Within r2SCAN meta-GGA, AlTiO3 in R-3, rhombohedral (+1% (0001) biaxial strain) is found to have a net magnetization of 0.2 μ_B/atom. D022 Pd3V (+2% biaxial strain in (001), no Poisson relaxation) was studied in AM05+SOC, where its net magnetization equals 0.1 μ_B/atom. Ti2Nb in Fd-3m, cubic was studied in r²SCAN+rVV10, where its net magnetization equals 0.7 μ_B/atom. AlZnSm2 in P4/mmm, tetragonal was studied in DFT (PBEsol), where its net magnetization equals 3.0 μ_B/atom. Within HSE06 hybrid DFT, Pt4RhFe in Amm2, orthorhombic is found to have a net magnetization of 1.1 μ_B/atom. Within HISS, SmSb2O4Br in P4/mmm, tetragonal is found to have a net magnetization of 0.6 μ_B/atom. MnSr2O3 in Immm, orthorhombic was studied in DFT (PBEsol), where its net magnetization equals 0.5 μ_B/atom. VCrBa2SO5 in I4mm, tetragonal was studied in PBEsol+SOC (remark: not the ground state), where its net magnetization equals 0.3 μ_B/atom. Within r²SCAN+rVV10, CoRhFeSi in F-43m, cubic is found to have a net magnetization of 1.4 μ_B/atom. NiFe2ZnN in P4/mmm was studied in r2SCAN meta-GGA, where its net magnetization equals 1.0 μ_B/atom. Within HSE06 hybrid DFT, Co2Zn2N in P4/mmm, tetragonal is found to have a net magnetization of 0.4 μ_B/atom. CoBaS2O8 in C2/m, monoclinic was studied in r²SCAN+rVV10, where its net magnetization equals 0.2 μ_B/atom.